4H-carborundum, F(i)-P(Si) associate, 4H polytype, charge +1, spin 1/2, on the quasi-cubic site of Si, about C1 symmetry, nucleus: C with 1 P at 1.80 Å and 3 Si at 1.89 to 1.93 Å, 2.65 Å from the atom with the most spin by HSE (remark: this charge is never the stable one) → smallest-magnitude principal value of the ¹³C hyperfine tensor 12.6 MHz, ¹³C hyperfine tensor eigenvalue with the second-largest absolute value 12.8 MHz, ¹³C hyperfine tensor eigenvalue with the largest absolute value 21.3 MHz, core spin-polarisation contribution to the ¹³C Fermi contact term -2.17 MHz